DFT results

As1 Cu2 In8 Li2 P3 S8 in Pm | DFT (PBEsol) | energy of mixing from LiCuIn4As2S4 and LiCuIn4P2S4 in the Pmn21 structure 1.119 meV/atom
enargite-type Cu3SbS4, Bi replacing Sb (Bi_Sb), 1 in 4 | r2SCAN-L | density of states within about 0.4 eV of the Fermi level 0.432 states/eV per atom
Cu4 Ni4 Pd1 in I4/mmm, (001) facet, 7.1 Å film | DFT (r2SCAN) | density of states within about 0.2 eV of the Fermi level 0.652 states/eV per atom | largest spin moment on one atom 0.771 μB
B1 Cl12 Sc7 in R-3, Hf replacing Sc (Hf_Sc) (next to 6 Cl), 1 in 14 | v2-sregTM | density of states within about 0.4 eV of the Fermi level 0.375 states/eV per atom
Ti2VMoC4 in R3m | DFT (r2SCAN) | density of states within about 0.2 eV of the Fermi level 0.439 states/eV per atom
Co1 La2 N1 Ni1 in P4/mmm, neutral Ni vacancy (V_Ni), 30-atom cell, from the pure elements | DFT (PBEsol) | formation energy 0.14 eV
C2 Si1 Ta2 Ti1 in I4mm, neutral Si vacancy (V_Si), 30-atom cell | hybrid DFT (HSE06) | density of states within about 0.4 eV of the Fermi level 0.298 states/eV per atom
SrCuGaSi2 in I-4m2 | mBEEF | calculated band gap 0.00 eV
Br4 Cr1 Li1 in P2/m, sheet, 1 layer | PBEsol+DMFT | largest lasting moment of a d shell in the paramagnet 3.158 μB | largest instantaneous moment of a d shell 3.328 μB
Ni2 Si2 Yb1 in I4/mmm, (100) facet, 3.9 Å film | DFT (PBEsol) (remark: doubtful) | density of states within about 0.2 eV of the Fermi level 1.433 states/eV per atom
Ge2 Sn2 Sr1 in P-3m1, (10-11) facet, 10.6 Å film | r2SCAN+rVV10 | work function 4.00 eV
TiTaRuAl5 in P4/mmm, neutral Ta-on-Al antisite (next to 8 Al and 4 Ta), 32-atom cell, from the pure elements | DFT (r2SCAN) | formation energy 0.10 eV